Crystal  System  Theory  Remark  Result
BCl(a) + H(a) → HCl(a) + B(a) on Ir(111)  -  harmonic transition-state theory on rev-vdW-DF2  this method missed its lab check on barriers; only an estimate, as no saddle converged  log10 of the forward rate constant in s⁻¹ (200 °C, per site at unit coverages) -6.7; log10 of the forward rate constant in s⁻¹ (300 °C, per site at unit coverages) -3.2; log10 of the forward rate constant in s⁻¹ (400 °C, per site at unit coverages) -0.8; log10 of the backward rate constant in s⁻¹ (300 °C, per site at unit coverages) 11.4
the reaction Al(CH3CH(CH2)CH3)2(iPr-amd)* → Al(CH3CH(CH2)CH3)(iPr-amd)* + CH3CH(CH2)CH3* on Al-terminated θ-CuAl2(001)  iPr-amd: N,N'-diisopropylacetamidinate  harmonic transition-state theory on rev-vdW-DF2  this method missed its lab check on barriers  log10 of the forward rate constant in s⁻¹ (200 °C) 1.4; log10 of the forward rate constant in s⁻¹ (300 °C) 3.2; log10 of the forward rate constant in s⁻¹ (400 °C) 4.4; log10 of the backward rate constant in s⁻¹ (300 °C, per site at unit coverages) -0.1; log10 of the reaction probability per collision from the gas (300 °C) -6.3
elementary step CH3NH2* + * → CH3* + NH2* on Rh(111)  -  harmonic transition-state theory on rev-vdW-DF2  this method missed its lab check on barriers  log10 of the forward rate constant in s⁻¹ (200 °C) -7.4; log10 of the forward rate constant in s⁻¹ (300 °C) -3.8; log10 of the forward rate constant in s⁻¹ (400 °C) -1.2; log10 of the backward rate constant in s⁻¹ (300 °C, per site at unit coverages) -3.5; log10 of the reaction probability per collision from the gas (300 °C) -9.2
the reaction CH3NC(CH3)O* → CH3NC(CH2)O* + H* on Ru(10-11)  -  harmonic transition-state theory on RPBE//rev-vdW-DF2  -  log10 of the forward rate constant in s⁻¹ (200 °C) 7.6; log10 of the forward rate constant in s⁻¹ (300 °C) 8.5; log10 of the forward rate constant in s⁻¹ (400 °C) 9.1; log10 of the backward rate constant in s⁻¹ (300 °C, per site at unit coverages) 6.3